formula & symmetry & case & functional & on-site force constant of Mn along the softest direction [eV/Å²] & middle eigenvalue of the on-site force-constant matrix of Mn [eV/Å²] & largest eigenvalue of the on-site force-constant matrix of Mn [eV/Å²] \\
\hline
IGZO (ZnInGaO4) & R3m & Ga-site Mn, ordered structure, neutral charge state, 4 unpaired electrons & hybrid DFT (HSE06) & 15.7 & 15.7 & 24.5 \\